Within ωB97X-D3(BJ), the transition state of the gas-phase ligand exchange Cu(Me-amd) + SiH3N(CH3)2 → Cu(N(CH3)2) + SiH3N(C(CH3)(NCH3))(CH3) (singlet path, step 1 of 2; Me-amd: N,N'-dimethylacetamidinate) is found to have a Cu-N distance (bond that the reaction breaks) of 1.90 Å, a Cu-N Mayer bond order (bond that the reaction breaks) of 0.60, a Si-N distance (bond that the reaction breaks) of 1.94 Å, a Si-N Mayer bond order (bond that the reaction breaks) of 0.67, a Cu-N distance (bond that the reaction forms) of 1.93 Å and a Cu-N Mayer bond order (bond that the reaction forms) of 0.57.
bond scission in adsorbed CH3CHCHC yielding CH3CCHC* + H* on the Ni/Si termination of NiSi(010) (Miller indices for b < a < c) was studied in r²SCAN+rVV10//rev-vdW-DF2 (remark: the same calculation in rev-vdW-DF2 missed its lab check), where its activation barrier from the adsorbed reactant equals 1.33 eV.